Calculated properties

formula  symmetry  theory  remark  mixing energy relative to HgTeSe₂ and HgTeS₂ in the C2/m structure [meV/atom]
HgTeSeS  #12  r2SCAN+D4  doubtful: it includes the strain energy of another functional's geometry  3.634
Hg₂Te₂SeS₃  #8  rVV10  doubtful: the cell and its end members may not have kept one structure  4.233